| Compound | Method | Remark | Result |
|---|---|---|---|
| cubic aluminum phosphide (110) on orthorhombic thallium iodide (001) | r²SCAN+rVV10 with HSE06 band edges | - | band offset VBM(AlP) − VBM(TlI) 0.18 eV |
| cubic indium phosphide (110) on tetragonal InGaP<sub>2</sub>(112) [zincblende (110)], lattice match 2 | HSE06 | not checked against measurements | band offset VBM(InP) − VBM(InGaP<sub>2</sub>) 0.04 eV; band offset CBM(InP) − CBM(InGaP<sub>2</sub>) -0.36 eV |
| rhombohedral cadmium cyanamide (01-12) on tetragonal Sr<sub>3</sub>Ti<sub>2</sub>O<sub>7</sub>(001) | r²SCAN+rVV10 with HSE06 band edges | - | band offset VBM(CdCN<sub>2</sub>) − VBM(Sr<sub>3</sub>Ti<sub>2</sub>O<sub>7</sub>) 0.57 eV; band offset CBM(CdCN<sub>2</sub>) − CBM(Sr<sub>3</sub>Ti<sub>2</sub>O<sub>7</sub>) 0.72 eV |
| P63mc CdSe(10-10) on F-43m SiC(110) | r²SCAN+rVV10 with HSE06 band edges | - | band offset VBM(CdSe) − VBM(SiC) 0.82 eV; band offset CBM(CdSe) − CBM(SiC) 0.05 eV |
| I-42d AgGaSe2(101) on I-42d MgGeP2(101), fit 2 | r²SCAN+rVV10 | this method missed its lab check | band offset VBM(AgGaSe<sub>2</sub>) − VBM(MgGeP<sub>2</sub>) 0.26 eV; band offset CBM(AgGaSe<sub>2</sub>) − CBM(MgGeP<sub>2</sub>) -0.61 eV |
| zinc-blende zinc telluride (110) on cubic aluminum antimonide (110) | r²SCAN+rVV10 with dielectric-dependent hybrid r²SCAN band edges | - | band offset VBM(ZnTe) − VBM(AlSb) -0.47 eV |
| F-43m TmNiSb(110) on I-42d AgAlSe2(101) | r²SCAN+rVV10 with HSE06 band edges | 4f levels left out | band offset VBM(TmNiSb) − VBM(AgAlSe<sub>2</sub>) 1.43 eV; band offset CBM(TmNiSb) − CBM(AgAlSe<sub>2</sub>) -0.50 eV |
| tetragonal copper aluminum disulfide (101) on monoclinic bismuth dioxide (100) | r²SCAN+rVV10 with HSE06 band edges | - | band offset VBM(CuAlS<sub>2</sub>) − VBM(BiO<sub>2</sub>) 1.49 eV; band offset CBM(CuAlS<sub>2</sub>) − CBM(BiO<sub>2</sub>) 2.31 eV |